Calculated properties

With PBEsol, we obtain for scandium copper selenide (ScCuSe$_2$) in P$\bar{3}$m1, trigonal a V/N of 18.5 Å^3/atom.
Calculations on Br1 H1 Hf1 S1 in R3m, rhombohedral with optPBE-vdW yield a V/N of 18.4 Å^3/atom.